Task: estimate the r2SCAN result for La3CuAg2In3 in P-62m, No. 189.
Answer: dNN(Cu–In) 2.83 Å, dNN(Ag–In) 3.05 Å and dNN(La–Cu) 3.17 Å

Task: estimate the r²SCAN+rVV10 result for Cs2PdBr2F4 in I4/mmm.
Answer: dNN(Pd–F) 1.94 Å, dNN(Pd–Br) 2.47 Å and dNN(Cs–F) 3.28 Å

Q: What does r²SCAN+U give for KUPuCl6 in P-31c, No. 163?
A: The dNN(U–Cl) is 2.78 Å, the dNN(Pu–Cl) is 2.87 Å and the dNN(K–Cl) is 3.17 Å.

Task: estimate the r2SCAN result for NiIr2Cu in I-4m2, No. 119.
Answer: dNN(Ir–Cu) 2.61 Å and dNN(Ni–Ir) 2.61 Å

Q: What does r2SCAN give for ordered Hf0.5Zr0.5GeSb in P4mm, No. 99?
A: The first-neighbor distance r(Ge–Ge) is 2.70 Å, the dNN(Hf–Ge) is 2.86 Å, the dNN(Zr–Ge) is 2.89 Å, the dNN(Hf–Sb) is 2.95 Å and the dNN(Zr–Sb) is 2.96 Å.

Q: What does r²SCAN+rVV10 give for RbBe2Br5 in C2?
A: The dNN(Be–Br) is 2.11 Å and the dNN(Rb–Br) is 3.57 Å.

Task: estimate the r²SCAN+rVV10 result for SrAs2 in P2_1/c, No. 14.
Answer: first-neighbor distance r(As–As) 2.41 Å and dNN(Sr–As) 3.08 Å

Q: What does r2SCAN give for K2Zn2Mo3O12 in P2_1/c, No. 14?
A: The dNN(Mo–O) is 1.72 Å, the dNN(Zn–O) is 2.01 Å and the dNN(K–O) is 2.66 Å.

Task: estimate the r2SCAN result for Ni4PdSe8 in C2/m, No. 12.
Answer: dNN(Ni–Se) 2.36 Å and dNN(Pd–Se) 2.59 Å

Q: What does r2SCAN give for Li3Al3(PO4)3(OH)2F in P1, No. 1?
A: The dNN(H–O) is 0.97 Å, the dNN(P–O) is 1.52 Å, the dNN(Al–O) is 1.83 Å, the dNN(Al–F) is 1.89 Å, the dNN(Li–F) is 1.94 Å and the dNN(Li–O) is 1.96 Å.

Q: What does r2SCAN give for Fe2TiGe in P4/mmm, No. 123?
A: The first-neighbor distance r(Fe–Fe) is 2.64 Å and the dNN(Ti–Ge) is 2.64 Å.

Task: estimate the r²SCAN+rVV10 result for C12H30N4O4 in P-1, No. 2.
Answer: dNN(H–O) 0.98 Å, dNN(H–N) 1.01 Å, dNN(C–H) 1.09 Å and dNN(C–O) 1.27 Å

Q: What does r2SCAN give for Li2NiAl8 in P4/mmm, No. 123?
A: The dNN(Ni–Al) is 2.43 Å, the first-neighbor distance r(Al–Al) is 2.68 Å and the dNN(Li–Al) is 2.79 Å.

Q: What does r²SCAN+U give for NiTi2O5 in C2/c, No. 15?
A: The dNN(Ti–O) is 1.82 Å and the dNN(Ni–O) is 2.06 Å.

Task: estimate the r²SCAN+U result for V7(PO4)6 in P-1, No. 2.
Answer: dNN(P–O) 1.49 Å and dNN(V–O) 1.90 Å

Task: estimate the r2SCAN result for Rh5Ir in C2/m.
Answer: dNN(Rh–Ir) 2.68 Å and first-neighbor distance r(Rh–Rh) 2.68 Å

Task: estimate the r2SCAN result for CrCo5Al4 in P4/mmm.
Answer: dNN(Co–Al) 2.44 Å and dNN(Cr–Co) 2.44 Å

Task: estimate the r²SCAN+rVV10 result for Ca3BiP in Pmmn.
Answer: dNN(Ca–P) 2.89 Å and dNN(Ca–Bi) 3.07 Å

Task: estimate the r2SCAN result for Rh2B in Pnnm, No. 58.
Answer: dNN(Rh–B) 2.10 Å

Q: What does r2SCAN give for BaPd2Sn2 in P21/m?
A: The dNN(Pd–Sn) is 2.68 Å and the dNN(Ba–Pd) is 3.26 Å.

Q: What does r2SCAN give for CuIrS2 in P1, No. 1?
A: The dNN(Cu–S) is 2.17 Å and the dNN(Ir–S) is 2.36 Å.

Task: estimate the r2SCAN result for MgPd5Te in P4/mmm.
Answer: dNN(Pd–Te) 2.66 Å, dNN(Mg–Pd) 2.78 Å and first-neighbor distance r(Pd–Pd) 2.78 Å

Q: What does r2SCAN give for Y2MnRu2 in Immm, No. 71?
A: The first-neighbor distance r(Ru–Ru) is 2.52 Å, the dNN(Mn–Ru) is 2.62 Å and the dNN(Y–Ru) is 2.93 Å.

Task: estimate the r2SCAN result for Ti4FeRu3 in Pmmm, No. 47.
Answer: dNN(Ti–Fe) 2.59 Å and dNN(Ti–Ru) 2.62 Å